Calculated properties

r2SCAN+U run on Am2TaVO6 [P21/c] finished: volume = 12.7 Å^3/atom
r2SCAN+rVV10 run on La3AlO [Pm-3m] finished: free-carrier plasma frequency = 3.85 eV, RMS Fermi velocity = 5.52 ×10⁵ m/s, interconnect figure of merit ρλ = 18.4 ×10⁻¹⁶ Ω m²
r2SCAN run on Fe3As [Pm-3m] finished: stiffness matrix element C11 = 205 GPa, stiffness matrix element C12 = 127 GPa, stiffness matrix element C44 = 89.7 GPa
r2SCAN run on HfPdAl [Pnma] finished: main component Vzz of the EFG tensor at Hf = 10.8 ×10²¹ V/m², Hf quadrupolar asymmetry parameter ηQ = 0.71, Hf quadrupolar coupling magnitude = 879 MHz, highest-frequency Hf NQR line = 178 MHz, main component Vzz of the EFG tensor at Pd = -4.98 ×10²¹ V/m², Pd quadrupolar asymmetry parameter ηQ = 0.92